DFT results

1. Al3Sc (space group Pm-3m), Sc substituting for Al at the (111) antiphase boundary, displacement vector 1/2[1-10], relative to its bulk site: RPBE on rescaled r2SCAN geometries (VASP) (remark: not checked against measurements) site energy at 1.1 Å from the fault center with 8 Al and 4 Sc neighbors -0.236 eV, site energy at 1.1 Å from the fault center with 9 Al and 3 Sc neighbors -1.207 eV